DFT results

Q: What does LAK on r2SCAN geometries give for a Ga atom (with a share of the trapped electrons; neighbours O at 1.88, 1.91 and 1.93 Å; nearest metal Ga at 2.67 Å; 1.6 Å from the defect) at an O vacancy (charge 0; the missing O was bonded to 2 Ga and 1 Zn; nearest metals Ga at 1.6 Å, Ga at 1.7 Å, Zn at 2.6 Å, Ga at 3.3 Å and Zn at 3.5 Å) in low-density a-InGaZnO₄ model with ρ = 5.24 g·cm⁻³ (remark: such values missed their lab check; a learned potential made the glass)?
A: The ⁷¹Ga NMR quadrupolar coupling parameter C_Q is -12.9 MHz and the quadrupolar asymmetry is 0.02.